Simulation summary

## Ga-O bond cleavage by H3PO4 in aqueous solution in Ga(OH)2(H2O)-OSn(OH)3 (a cluster model for In, Ga, Zn or Sn oxides such as IGZO or ITO), 3 additional explicit water molecules, 1 M etchant, pathway in which the metal first binds the incoming group
r2SCAN-D4/SMD//B3LYP-D4 results
remark: this method missed its lab check; no saddle was found, so a constrained structure stands in for it; includes the metal's uptake of water; the metal may hold too few waters; forms with a further bridge, which can be much lower, were left out
Gibbs energy of the second transition state relative to the separated reactants (Ga-O breaks, 25 °C): -64.2 kJ/mol

## aqueous-phase Si–N bond breaking by H2SO4 in silicon nitride modeled by the Si(NH2)3-NHSiH3 cluster, microsolvated by 3 additional H2O, c(preassociated etchant) = 1 mol/L, associative path
ωB97M-V/C-PCM//B3LYP-D4 results
remark: this method missed its lab check; in ωB97M-V/SMD it lies below a neighboring minimum, so is no barrier from that side
Gibbs energy of the second transition state relative to the separated reactants (H transfer, 25 °C): -40.4 kJ/mol
Gibbs energy of the fifth transition state relative to the separated reactants (H transfer, 25 °C): -81.7 kJ/mol
Gibbs energy of the sixth transition state relative to the separated reactants (H transfer, 25 °C): -79.0 kJ/mol

## bond-cleaving attack of HF, accompanied by AcOH, on the Si–N bond of the Si3N4 cluster model Si(NH2)2(OH)-NHSiH3 in water, microsolvated by 3 additional H2O, c(preassociated etchant) = 1 mol/L, associative path
ωB97M-V/C-PCM//B3LYP-D4 results
remark: this method missed its lab check; in ωB97M-V/SMD it lies below a neighboring minimum, so is no barrier from that side
Gibbs energy of the second transition state relative to the separated reactants (H transfer, 25 °C): -37.2 kJ/mol

## aqueous-phase oxidation of SiF3-SiH3 (a model cluster for silicon) by HO2⁻ at the Si-Si bond, 3 additional explicit water molecules, 1 M etchant, stepwise oxidation
LC-ωPBE-D3(BJ)/SMD//B3LYP-D4 results
remark: this method missed its lab check; in ωB97M-V/SMD it lies below a neighboring minimum, so is no barrier from that side
Gibbs energy of the second transition state relative to the separated reactants (2 H transfers, 25 °C): 4.0 kJ/mol
Gibbs energy of the fourth transition state relative to the separated reactants (Si-O breaks, 25 °C): -28.7 kJ/mol

## OH⁻-mediated Si–Ge bond scission in the SiGe model cluster Si(GeH3)3-GeH3 in water, 3 additional explicit H₂O, etchant at 1 mol L⁻¹, associative reaction path
r2SCAN-D4/SMD//B3LYP-D4 results
remark: this method missed its lab check; no saddle was found, so a constrained structure stands in for it
Gibbs energy of the second transition state relative to the separated reactants (Si-Ge breaks, 25 °C): 63.7 kJ/mol

## aqueous cleavage of the Si-N bond of Si(NH2)3-NHSiH3 (a cluster model of silicon nitride) by NH2OH (by its O), 3 additional explicit H₂O, etchant at 1 mol L⁻¹, associative reaction path
PBE0-D3(BJ)/SMD//B3LYP-D4 results
remark: this method missed its lab check; in ωB97M-V/SMD it lies below a neighboring minimum, so is no barrier from that side
Gibbs energy of the second transition state relative to the separated reactants (H transfer, 25 °C): 42.6 kJ/mol

## H2PO4⁻-promoted hydrolytic scission of the Si–N bond of the Si3N4 model cluster Si(OH)3-N(SiH3)2 in water, 3 additional explicit H₂O, etchant at 1 mol L⁻¹, associative reaction path
ωB97M-V/SMD//B3LYP-D4 results
remark: this method missed its lab check; in ωB97M-V/SMD it lies below a neighboring minimum, so is no barrier from that side
Gibbs energy of the second transition state relative to the separated reactants (Si-N breaks and H transfer, 25 °C): 61.4 kJ/mol

## acidic Si–O hydrolysis (cluster: Si(OH)2F-OSiH3, model for: SiO2, etchant: aq. H3O⁺), 6 additional explicit H₂O, etchant at 1 mol L⁻¹, associative reaction path
ωB97M-V/SMD//B3LYP-D4 results
remark: this method missed its lab check; in ωB97M-V/SMD it lies below a neighboring minimum, so is no barrier from that side; probably too high, as the hydronium must stay beside the bond
Gibbs energy of the second transition state relative to the separated reactants (H transfer, 25 °C): 60.9 kJ/mol
Gibbs energy of the third transition state relative to the separated reactants (2 H transfers, 25 °C): 63.9 kJ/mol